Q: What does one-shot HSE06 on r²SCAN+rVV10 orbitals and geometries give for a free-standing (010) film of 6 cation layers cut from monoclinic (P21/c) ZrO2 (with 2 H2O taken up on each face per 27 Å² cell) (remark: not checked against measurements; sensitive to the arrangement of H; the k-mesh can miss a band edge)?
A: The two-surface average ionization energy (IE) is 6.88 eV and the Eea averaged over the two sides is 1.43 eV.

Q: What does DFT-r2SCAN give for O interstitial (O_i) near the interface, o-HfO2(100) on a-SiO2 (0.1 Å into the orthorhombic HfO2 from interface 1, bonded to 4 Hf at charge +1, bonded to 3 Hf at charge -2) (remark: one site in one model; the defect moves or rebonds away from this site; its depth differs with its charge; the same calculation in HSE06 missed its lab check)?
A: The Fermi energy, from the orthorhombic HfO2 VBM, at which charge states 0 and -2 are equally stable is 1.79 eV.

Task: estimate the DFT-r2SCAN result for an O atom (bonded to 4 In at 2.09 to 2.31 Å) in amorphous multicomponent oxide with In, Ga and Zn cations in a mole ratio of 3:1:1 (non-defective cell, melt-quench realization 7) (remark: such values missed their lab check; a learned potential made the glass).
Answer: ¹⁷O NMR quadrupolar coupling parameter C_Q -1.83 MHz and electric-field-gradient (EFG) asymmetry η 0.36

Q: What does DFT-r2SCAN give for heavily doped AlAs (F-43m) with 1.56% substitution of Al by Cd ([Cd] = 3.4×10²⁰ cm⁻³) (periodic impurity array (q = 0), undoped r2SCAN latt. params., site sym. -43m) (remark: not checked against measurements)?
A: The average bond length around Cd is 2.598 Å, the Cd offset from the regular lattice position is 0.00 Å and the mean NN distance dNN of the replaced atom (undoped host) is 2.459 Å.

Task: estimate the DFT-r2SCAN result for an In atom (bonded to 5 O; 3.13 Å from the defect) at an O vacancy with two H 4.3 Å away (charge 0; as two H on metals; the missing O was bonded to 4 In; the metals nearest to the vacant site are In at 2.2 Å, In at 2.7 Å, In at 2.7 Å, In at 2.9 Å and Zn at 3.0 Å) in amorphous In-Zn oxide (In:Zn = 1:2) (remark: not checked against measurements; a learned potential made the glass; includes a lasting rearrangement of the glass; with the core hole its sign may differ).
Answer: initial-state In 1s core-level binding energy shift relative to the In average in the defect-free film 0.38 eV and initial-state indium 1s core-electron binding energy minus that of the same atom without the defect -0.17 eV

Q: What does HISS give for an O vacancy near the interface of amorphous SiO2 on β-Ga2O3(-201) (5.1 Å into the amorphous SiO2 from interface 1, total charge 0, reaction: Si-Si + H2O → Si-OH + H-Si) (remark: one path at one site in one model; an end point may not be fully relaxed; not checked against measurements)?
A: The forward energy barrier is 1.44 eV, the activation energy for the reverse reaction, Ea,r is 2.85 eV and the reaction energy (negative = exothermic) is -1.41 eV.

Task: estimate the DFT-HSE06 result for a Sb(Zn) center in zincblende zinc sulfide (chemical potentials referenced to the elemental phases) (remark: not checked against measurements).
Answer: defect formation energy of the -1 charge state for EF at the valence band edge 7.09 eV

Task: estimate the RPBE at r²SCAN's lattice result for a Sc(Si)-C(i) pair in 4H-silicon carbide (4H polytype, charge 0, Cs symmetry, local vibrational mode: the only one, mainly a stretch of C-C).
Answer: harmonic wavenumber ν̃ 1612 cm-1

Task: estimate the PBEsol on HSE06 geometries result for a Mg(Ga)-Zn(Ga) pair in wurtzite gallium nitride (space group P63mc, no. 186) (q = -1, S = 1/2, approximately C1 symmetry).
Answer: summed spin population Σρ(Ga) 0.01 electrons, summed spin population Σρ(Mg) 0.01 electrons, summed spin population Σρ(N) 0.94 electrons and summed spin population Σρ(Zn) 0.05 electrons

Q: What does DFT-r2SCAN give for La at the Σ5 (210)[001] symmetric tilt grain boundary in bcc Mo (substituting on the most compressed Mo site, one solute atom per 0.89 nm²) (remark: this method missed its lab check)?
A: The solute segregation energy, referenced to a substitutional site in bulk Mo (negative values favour segregation) is -0.05 eV.

Task: estimate the DD-PBE0 on HSE06 geometries result for a S(O)-V(O) pair in monoclinic hafnium oxide (charge +1, spin 1/2, on the O site with 3 Hf at a mean 2.08 Å and the O site with 3 Hf at a mean 2.08 Å, about C1 symmetry, nucleus: Hf with 6 O at 2.03 to 2.28 Å and 1 S at 2.50 Å, 5.95 Å from the atom with the most spin) (remark: hardly checked against measurements for such a metal; the orbital term is left out, and may be large; the isotropic part lacks core polarization).
Answer: isotropic component of the ¹⁷⁷Hf hyperfine tensor 45.6 MHz and axial part (A∥ − A_iso)/2 of the ¹⁷⁷Hf hyperfine tensor 2.59 MHz

Task: estimate the DFT-r2SCAN result for an O vacancy with added 2 H near the interface of Al2O3 on As-terminated In0.5Ga0.5As(001) (1.0 Å into the amorphous Al2O3 from interface 1, the upper As-terminated (001) face of In0.5Ga0.5As against Al2O3) (remark: one site in one model; one charge is only metastable; the passivant doesn't stay bonded at the defect; includes a wider rearrangement of the stack; the same calculation in HSE06 missed its lab check).
Answer: energy of the +2/0 transition level relative to the valence-band edge of In0.5Ga0.5As -1.07 eV